amorphous InGaZnO4, O atom (bonded to 1 In, 1 Ga and 1 Zn; 3.02 Å from the defect) at interstitial H (charge -1; as H on metal; nearest metals Zn at 1.7 Å, In at 2.1 Å, Zn at 2.9 Å, Ga at 3.0 Å and In at 3.2 Å); HSE06 on r²SCAN geometries (remark: such values missed their lab check; a learned potential made the glass; usually not the lowest form at this charge; includes a lasting rearrangement of the glass); electric quadrupole coupling constant C_Q of the O-17 nucleus 5.00 MHz